First-principles data

formula; space group; system; theory; result
rock-salt SnSb; -; (001)-plane biaxial strain: +2%; DFT-PBEsol; "density of states within about 0.2 eV of the Fermi energy 0.485 states/eV per atom; mean magnitude of the group velocity on the Fermi surface 12.72 10⁵ m/s; elastic strain energy 9.652 meV atom⁻¹; mean in-plane stress σ∥ (positive = tensile) 2.821 GPa"
HfZrSi3; Cc; -3.6% biaxial strain in the (001) plane; DFT (r2SCAN); "density of states within about 0.2 eV of the Fermi energy 0.421 states/eV per atom; elastic strain energy 19.18 meV atom⁻¹; mean in-plane stress σ∥ (positive = tensile) -4.042 GPa"